First-principles data

| Crystal | Case | Functional | Remark | Mean d_C-Ti at the adsorbate-surface interface [angstrom] | Mean d_N-Ti at the adsorbate-surface interface [angstrom] | Mean Bader charge of the largest adsorbed fragment of a molecule [e] | Change in the surface-normal dipole moment per cell compared with the uninhibited surface, positive if its positive end is on the vacuum side [e Å] |
|---|---|---|---|---|---|---|---|
| clean TiN(100) surface | full inhibitor layer of pyridine (bound by pyridine → C5H4N* + ½ H2), 1.78 nm² cell, 4.5 molecules per nm² | r²SCAN+rVV10 | its electronic state is in doubt | 2.22 | 2.19 | -0.62 | 0.25 |